The (010) surface of Sr4Ag [Fdd2] (11.3 Å film) was studied in EV93, where its work function φ equals 2.25 eV.
Within r²SCAN+rVV10, the (110) surface of IrNiCu2 [P4mm] (3.7 Å film) is found to have a work function φ of 5.05 eV.
The (100) surface plane of Ba₈Mg [I4/mmm] (14.2-Å-thick slab) was studied in BEEF-vdW, where its work function φ equals 2.54 eV.
The (100) surface of Pt4Ni3Ga [I4/mmm] (7.7 Å film) was studied in HSE06 (remark: doubtful: the cells may be in different spin or electronic states, so their differences needn't come from the stated change), where its work function φ equals 4.70 eV.
The (110) surface plane of Mg₄AgGa₅ [P4/mmm] (6.3-Å-thick slab) was studied in r²SCAN+SOC, where its work function φ equals 3.94 eV.
The (101̄0) surface plane of NbMoSi [P6̄2m] (11.9-Å-thick slab) was studied in r2SCAN, where its work function φ equals 4.34 eV.
Within HSE06, the (100) surface plane of WCrB [Pnma] (8.8-Å-thick slab) is found to have a work function φ of 4.85 eV.
Within r2SCAN, the (010) surface plane of GeSiC [Cm] (9.9-Å-thick slab) (remark: doubtful: the cells may differ in a second way, such as a distortion that only some of them made, so their differences needn't come from the stated change) is found to have a work function φ of 4.81 eV.
The (001) surface plane of LaCoBC [P4/nmm] (7.7-Å-thick slab) was studied in vdW-DF-cx, where its work function φ equals 2.42 eV.
Within PBEsol, the (010) surface of Sr2N2Cl [C2/c] (4.1 Å film) is found to have a work function φ of 1.79 eV.
The (101̄0) surface plane of La₃AuGa₃Ge₂ [P6̄2m] (18.9-Å-thick slab) was studied in vdW-DF2, where its work function φ equals 2.34 eV.
Within r2SCAN, the (010) surface plane of NbW₂Mo₃ [Cmmm] (19.0-Å-thick slab) is found to have a work function φ of 3.83 eV.
The (100) surface plane of zirconium monosulfide [P4/nmm] (16.1-Å-thick slab) was studied in MS1, where its work function φ equals 3.17 eV.
Within HSE06, the (110) surface of Hf5Zn [P4/mmm] (4.4 Å film) is found to have a work function φ of 4.13 eV.
Within PBEsol, the (112̄0) surface plane of LaRhGe [P6₃/mmc] (4.2-Å-thick slab) is found to have a work function φ of 3.83 eV.
Within r²SCAN+rVV10, the (110) surface of Ta5Ru [C2/m] (9.2 Å film) is found to have a work function φ of 3.88 eV.